Calculated properties

Calculations on a Ga atom (bonded to 5 O; to 4 O without the defect; 3.28 Å from the defect) at an O vacancy (charge +2; the missing O was bonded to 3 Ga; nearest metals Ga at 1.7 Å, Ga at 2.1 Å, Ga at 2.2 Å, Ga at 2.5 Å and Ga at 3.3 Å) in amorphous In-Ga oxide (In:Ga = 1:5) with HSE06 on r2SCAN geometries (remark: such values missed their lab check; a learned potential made the glass) yield a C_Q(⁷¹Ga) of 14.6 MHz.

With LAK on r2SCAN geometries, we obtain for a Ga atom (bonded to 4 O; 3.92 Å from the defect) at an O vacancy holding one H (charge +1; as H on metal; the missing O was bonded to 2 Ga and 1 Zn; nearest metals Zn at 1.6 Å, Ga at 1.7 Å, Ga at 3.1 Å, Ga at 3.1 Å and Ga at 3.3 Å) in a-In–Ga–Zn–O with cation ratio In:Ga:Zn = 1:4:1 (remark: such values missed their lab check; a learned potential made the glass) a C_Q(⁷¹Ga) of -19.6 MHz.

Calculations on a Ga atom (bonded to 4 O; 3.59 Å from the defect) at interstitial H (charge -1; as H on metal; nearest metals Ga at 1.6 Å, In at 2.5 Å, Ga at 2.7 Å, Ga at 2.8 Å and In at 3.5 Å) in amorphous In-Ga oxide (In:Ga = 1:2) with HSE06 on r2SCAN geometries (remark: such values missed their lab check; a learned potential made the glass; usually not the lowest form at this charge; includes a lasting rearrangement of the glass) yield a C_Q(⁷¹Ga) of -16.1 MHz.

Calculations on a Ga atom (bonded to 4 O; 2.53 Å from the defect) at an O vacancy holding two H (charge +2; as one H on metal and a hydroxyl; the missing O was bonded to 2 Ga and 2 Zn; nearest metals Ga at 1.9 Å, Zn at 1.9 Å, Ga at 2.4 Å, Zn at 2.5 Å and Zn at 3.3 Å) in Ga-Zn-O in the amorphous phase (Ga:Zn at. ratio 2:1) with LAK on r2SCAN geometries (remark: such values missed their lab check; a learned potential made the glass) yield a C_Q(⁷¹Ga) of -12.5 MHz.

Calculations on a Ga atom (bonded to 5 O at 1.86 to 2.13 Å) in amorphous Ga2O3 (defect-free, quenched sample 8) with r2SCAN with semicore states (remark: such values missed their lab check; a learned potential made the glass) yield a C_Q(⁷¹Ga) of -20.5 MHz.

Calculations on a Ga atom (bonded to 4 O; to 5 O without the defect; 2.53 Å from the defect) at an O vacancy holding two H (charge +2; as one H on metal and a hydroxyl; the missing O was bonded to 3 Ga; nearest metals Ga at 1.6 Å, Ga at 2.6 Å, Ga at 3.0 Å, Ga at 3.3 Å and Ga at 3.3 Å) in amorphous Ga-Zn oxide (Ga:Zn = 5:1) with DFT-r2SCAN (remark: such values missed their lab check; a learned potential made the glass) yield a C_Q(⁷¹Ga) of 16.3 MHz and a quadrupole asymmetry parameter η of 0.28.

With DFT-r2SCAN, we obtain for a Ga atom (bonded to 4 O; 3.03 Å from the defect) at an O vacancy (charge +2; the missing O was bonded to 1 In and 3 Ga; nearest metals Ga at 2.2 Å, Ga at 2.3 Å, Ga at 2.3 Å, In at 2.7 Å and Ga at 3.0 Å) in amorphous In-Ga oxide (In:Ga = 1:1) (remark: such values missed their lab check; a learned potential made the glass) a C_Q(⁷¹Ga) of -13.1 MHz and a quadrupole asymmetry parameter η of 0.29.

Calculations on a Ga atom (bonded to 5 O at 1.81 to 2.15 Å) in amorphous Ga-Zn oxide (Ga:Zn = 1:1) (defect-free, quenched sample 8) with LAK on r2SCAN geometries (remark: such values missed their lab check; a learned potential made the glass) yield a C_Q(⁷¹Ga) of 16.8 MHz.

Calculations on a Ga atom (bonded to 4 O at 1.79 to 1.95 Å) in a-In–Ga–Zn–O with cation ratio In:Ga:Zn = 2:3:1 (defect-free, quenched sample 4) with LAK on r2SCAN geometries (remark: such values missed their lab check; a learned potential made the glass) yield a C_Q(⁷¹Ga) of -17.8 MHz.